Simulation summary

vdW-DF gives the niobium molybdenum tungsten sulfide NbMoWS6 [P1] (remark: doubtful: it includes the strain energy of another functional's geometry) a mixing enthalpy with respect to Cm NbW2S6 and Cm NbMo2S6 of -1.912 meV/atom.